Calculated properties

With PBE+D3(BJ), we obtain for an isolated sheet of BiSbSTe2 in R3m (1L) a heat of formation of -0.19 eV atom⁻¹.

With PBE, we obtain for nitrogen on the oxygen site (site 5 of 5) in SiO2 in C2 (doped with 4.17% nitrogen) a total magnetization of the cell of 1 μB and a max. atomic spin moment m_s of 0.283 μB.

With PBEsol, we obtain for ordered Sc0.5In0.5N in R-3m a theoretical direct gap E_g,dir of 2.251 eV.

Calculations on GaCl2 (001) in Pnna (d_slab = 9.5 Å) with PBE (remark: doubtful: it includes the strain energy of another functional's geometry) yield a surface energy of 0.02 J/m2.